Simulation summary

Q: What does r²SCAN give for Cs4Pb4I9Br3 (space group Pm)?
A: The V/N is 45 A^3/atom.

Q: What does HSE06 give for MgHgZn2Te2Se2 (space group P1)?
A: The V/N is 28 A^3/atom.

Q: What does rVV10 give for Sn3Ge2S2Se8 (space group Cm)?
A: The V/N is 25 A^3/atom.

Task: estimate the LDA result for ZrTeSe4 (space group P2/m).
Answer: V/N 26 A^3/atom

Task: estimate the r²SCAN result for Ti3Nb3Rh4Cu4Al2 (space group Fmm2).
Answer: V/N 15 A^3/atom

Q: What does PET-OMAD-S (machine-learned potential) give for Sr4Al3Ga3 (space group Amm2)?
A: The V/N is 28 A^3/atom.

Task: estimate the PBEsol result for KNaSmNbO5 (space group P4/nmm).
Answer: V/N 15 A^3/atom

Q: What does PET-OMat-S (machine-learned potential) give for TaPt2Ni (space group Pmmn)?
A: The V/N is 15 A^3/atom.

Task: estimate the PBEsol result for Ca6SiGeO2 (space group Fm-3m).
Answer: V/N 20 A^3/atom

Q: What does MACE-MPA-0 (machine-learned potential) give for RuRh2Pt (space group P4mm)?
A: The V/N is 14 A^3/atom.

Task: estimate the EAM (force field) result for CoNi2Cu2 (space group I4mm).
Answer: V/N 11 A^3/atom

Task: estimate the PBEsol result for ScFeC2 (space group P4/nmm).
Answer: V/N 10 A^3/atom